First-principles data

## lithium silver nickel telluride (LiAgNiTe2) (C2/m)
DFT-PBEsol results
computed band gap: 0.00 eV

## YGa3InN5 (Imm2)
MACE-MPA-0 (machine-learned potential) results
volume per atom: 11.5 A^3/atom